Task: estimate the r²SCAN result for Mg3Pt12Al in P4/mmm, tetragonal.
Answer: elastic constant (C11) 295 GPa, elastic constant (C12) 177 GPa, elastic constant (C13) 174 GPa, elastic constant (C33) 297 GPa, elastic constant (C44) 115 GPa and elastic constant (C66) 115 GPa